According to rev-vdW-DF2, an ordered monolayer of the thiol C11H24S (R-SH → RS* + ½ H2, R = undecyl) on bare Cu(111) (5.21 molecules per nm², 2 per cell) (remark: without the metal adatoms that real thiolates bind) has a gauche defect count of the molecular tails of 0 per cell, an avg. no. of bonds to substrate of 3 per molecule and a mean bonding distance between sulfur in the molecule and copper in the surface of 2.41 angstrom.